DFT results

Task: estimate the r2SCAN result for orthorhombic Pt4Sc2SiSn (space group Amm2, #38).
Answer: plasma energy 3.70 eV, √⟨v_F²⟩ 5.97 ×10⁵ m/s, figure of merit ρ_0λ 22.7 ×10⁻¹⁶ Ω m², lowest free-carrier plasma energy 1.88 eV, largest principal value of ω_p 5.30 eV and resistivity–mean free path product along the best axis 11.9 ×10⁻¹⁶ Ω m²